Simulation summary

r²SCAN run on Cl diffusion along the Σ13 (431)[-111] symmetric tilt grain boundary in bcc Mo (remark: this method missed its lab check) finished: energy of the substitutional Cl above the most stable state of Cl there = 0.17 eV, energy of the pair of substitutional Cl and a vacancy on Mo sites above the most stable state of Cl there = 0.40 eV, energy of the Cl interstitial or interstitialcy above the most stable state of Cl there = 0.00 eV